DFT results

Calculations on Na2ZrCl6 (space group R-3) with r2SCAN+D3(BJ)-ATM yield a formation energy of -2.17 eV per atom. Experiment gives Na2ZrCl6 (P-3m1) a formation enthalpy of -1835 kJ/mol (298 K).
Calculations on a sheet of ZrSe2I2 (space group C2/m) (1 layer) with PET-MAD-S 1.6+D3(BJ) (machine-learned potential) yield a formation energy of -1.12 eV per atom.
Calculations on trigonal V$_{2}$W$_{5}$C$_{2}$N$_{5}$ (space group #156) with PET-MAD-S 1.6 (machine-learned potential) yield a formation energy of -0.52 eV per atom.
Calculations on monoclinic AlIn$_{2}$GaP$_{3}$Sb (space group #6) with HSE06 hybrid DFT yield a formation energy of -0.37 eV per atom.
With r2SCAN+rVV10, we obtain for CoNi (space group Pnma) (remark: doubtful: it includes the strain energy of another functional's geometry) a formation energy of -0.03 eV per atom.
Calculations on orthorhombic HPN$_{2}$ (space group #19) with WC (remark: doubtful: it includes the strain energy of another functional's geometry) yield a formation energy of -0.47 eV per atom.
With MS0, we obtain for Ca2Ga6SiGe (space group Amm2) (remark: doubtful: it includes the strain energy of another functional's geometry) a formation energy of -0.28 eV per atom.
Calculations on hexagonal Hf$_{3}$GeN$_{2}$ (space group #194) with DFT (PBEsol) yield a formation energy of -1.45 eV per atom.